Calculated properties

Calculations on the neutral point defect Oᵢ in Zr₂CN (R3̄m, rhombohedral) (28-atom cell) with PBEsol yield a mean density of states in a window of roughly ±0.4 eV centred on EF of 0.211 states/eV per atom.
Calculations on Mn substituting for Ag in rock-salt AgCl (Fm-3m) (1 in 16) with PBEsol yield a lattice constant a of 5.471 Å, an average nearest-neighbor distance at the 6-coordinate dopant site of 2.524 Å and a change in average atomic volume of 1.280 %.